Computed values

ZnNiF6 (space group P312, no. 149); r2SCAN+U; formation energy -1.95 eV/atom
CaBiH (space group P4/nmm, no. 129); r2SCAN; formation energy -0.59 eV/atom
IrSnAs (space group Pmn21); r2SCAN+rVV10; formation energy -0.36 eV/atom
RbAs (space group P3_121, no. 152); r2SCAN; formation energy -0.51 eV/atom